Calculated properties

- HfZrPt2Sn2 (Pm), 119Sn nuclear gamma resonance (NGR) spectrum: DFT-r2SCAN average Mössbauer isomer shift (IS) referenced to CaSnO3 or SnO2 1.46 mm/s
- LiSn (P2/m), 119Sn nuclear gamma resonance (NGR) spectrum: DFT-r2SCAN average Mössbauer isomer shift (IS) referenced to CaSnO3 or SnO2 2.31 mm/s